DFT results

layered hexagonal AlN alloyed with Zn and V (25% and 12.5% of the cation sublattice, respectively), flat layers imposed (0 GPa, Al₃₀Zn₁₂V₆N₄₈ quasirandom supercell, single configuration) was studied in HSE06 on r2SCAN+rVV10 geometries (remark: not checked against measurements), where its energy relative to the wurtzite phase equals 190.5 meV per formula unit.
rock salt GaN with In on 50% of the cation sites (stress-free, one quasi-random Ga24In24N48 cell) was studied in HSE06 on r2SCAN+rVV10 geometries (remark: the same calculation in r2SCAN+rVV10 missed its lab check), where its energy relative to the wurtzite phase equals 708.2 meV per formula unit.
rock salt Ga0.75Sc0.25N with Y on 12.5% of the cation sites (stress-free, one quasi-random Ga30Sc12Y6N48 cell) was studied in LDA (remark: the same calculation in r2SCAN+rVV10 missed its lab check), where its energy relative to the wurtzite phase equals 316.5 meV per formula unit.
layered hexagonal GaN alloyed with Mg and Zr (16.7% and 16.7% of the cation sublattice, respectively), flat layers imposed (0 GPa, Ga₃₂Mg₈Zr₈N₄₈ quasirandom supercell, single configuration) was studied in r2SCAN+rVV10 (remark: not checked against measurements), where its energy relative to the wurtzite phase equals 229.4 meV per formula unit.
Within LDA, boron-doped zinc blende Al₀.₇₅Sc₀.₂₅N, 4.17 at.% on the cation sublattice (0 GPa, Al₃₄Sc₁₂B₂N₄₈ quasirandom supercell, single configuration) (remark: not checked against measurements) is found to have an energy relative to the wurtzite phase of 89.5 meV per formula unit.
layered hexagonal Al₀.₇₅Sc₀.₂₅N alloyed with Ca and Zr (4.17% and 4.17% of the cation sublattice, respectively), flat layers imposed (0 GPa, Al₃₂Sc₁₂Zr₂Ca₂N₄₈ quasirandom supercell, single configuration) was studied in HSE06 on r2SCAN+rVV10 geometries (remark: not checked against measurements), where its energy relative to the wurtzite phase equals 95.5 meV per formula unit.
cubic zinc-blende AlN with 8.33% of the cations substituted by Zn and 4.17% by Ta (0 GPa, Al₄₂Zn₄Ta₂N₄₈ quasirandom supercell, single configuration) was studied in HSE06 on r2SCAN+rVV10 geometries (remark: not checked against measurements), where its energy relative to the wurtzite phase equals 87.4 meV per formula unit.
rock salt ZnO with uncompensated vacancies on 2.08% of the O sites (stress-free, Zn48O47 cell) was studied in LDA (remark: the same calculation in r2SCAN+rVV10 missed its lab check), where its energy relative to the wurtzite phase equals 226.0 meV per formula unit.
Sc-doped rocksalt AlN with 29.2% of the cation sites substituted (0 GPa, Al₃₄Sc₁₄N₄₈ quasirandom supercell, single configuration) was studied in PBEsol (remark: the same calculation in r2SCAN+rVV10 missed its lab check), where its energy relative to the wurtzite phase equals 47.9 meV per formula unit.
Within r2SCAN, Sr-doped rocksalt ZnO with 16.7% of the cation sites substituted (0 GPa, Zn₄₀Sr₈O₄₈ quasirandom supercell, single configuration) (remark: the same calculation in r2SCAN+rVV10 missed its lab check) is found to have an energy relative to the wurtzite phase of 171.9 meV per formula unit.
Lu-doped rocksalt Al₀.₆₇Sc₀.₃₃N with 2.08% of the cation sites substituted (0 GPa, Al₃₁Sc₁₆LuN₄₈ quasirandom supercell, single configuration) was studied in LDA (remark: the same calculation in r2SCAN+rVV10 missed its lab check), where its energy relative to the wurtzite phase equals 7.1 meV per formula unit.
layered hexagonal (held flat) Al0.75Sc0.25N with Ga on 25% of the cation sites (stress-free, one quasi-random Al24Sc12Ga12N48 cell) was studied in LDA (remark: not checked against measurements), where its energy relative to the wurtzite phase equals 148.8 meV per formula unit.